AlB31N32 [P-43m] | r2SCAN | density: 3.50 g/cm3 | E_compound − E_competing phases: 102 meV per atom | E_coh: 6.73 eV/atom
HfGa [Cmcm], (111) facet | PBEsol | workfunction: 4.5 eV
KAgZnSiO4 [Pc], (10-1) facet | r2SCAN (remark: may be polar) | specific surface energy: 0.8 J/m^2
Ir2ZnGe2 [P-4c2], (112) facet | r2SCAN | workfunction: 4.6 eV
Zr4N5 [I4/m], (001) facet | r2SCAN | specific surface energy: 1.3 J/m^2
Os2Ir3Pd2 [R-3m], treated as non-magnetic | r2SCAN | density: 19.35 g/cm3 | E_coh: 6.44 eV/atom | D(E_F): 1.079 per eV per atom
NaScSe2 [R-3m] | r2SCAN | total magnetic moment per atom: 0.0 Bohr magnetons per atom
In2Ga4Si3O15 [P21/m] | HSEsol | total magnetic moment per atom: 0.0 Bohr magnetons per atom
Nb2Mo3O14 [Imm2], (010) facet | HSE06, as a correction to r2SCAN+rVV10 (remark: the crystal distorts in a learned potential) | IP (HSE06): 9.48 eV | EA (HSE06, most stable surface): 6.95 eV
CaNb3C3 [I4132] | r2SCAN | volume per atom: 14 Å^3/atom
strontium zinc oxide [Pnma], neutral vacancy on the O sublattice, at the O-rich extreme | r2SCAN | defect formation enthalpy ΔH_f: 4.8 eV
Al2V4O9 [P-3c1] | r2SCAN | heat of formation: -2.9 eV/atom